| Formula | Symmetry | Functional | Result |
|---|---|---|---|
| NiY$_2$O$_2$ | #139 | r2SCAN | density ρ 5.13 g/cm³; energy relative to competing phases 338 meV/atom; cohesive energy 6.08 eV/atom; density of states at the Fermi energy 0.08 per eV per atom |
| NaLi2Sb | R3m | HSE06 | calculated minimum direct band gap 1.78 eV |
| PbV$_2$O$_6$ (lead metavanadate) | #147 | r2SCAN with spin-orbit coupling | spin splitting at the top of the valence band with the r2SCAN meta-GGA 0.000 meV; Rashba parameter at the VBM (r2SCAN) 0.00 eV Å; r2SCAN spin splitting at the conduction band minimum 0.000 meV; Rashba parameter at the conduction band minimum (r2SCAN) 0.00 eV Å; valley splitting at the valence band maximum (r2SCAN) 0.000 meV |
| Nb$_5$SnSe$_8$ | #12 | r2SCAN | formation energy per atom -0.85 eV/atom |